Compound  Functional  Remark  E$_{TS}$ (through-sheet penetration, free atom = 0) [eV]
1T-PtSe$_{2}$ monolayer, free-standing, with adjacent upper-face and lower-face Se vacancies at minimum separation and one Ta atom  RPBE on r2SCAN+rVV10 geometries  the same calculation in r2SCAN+rVV10 missed its lab check; may not be converged  -6.33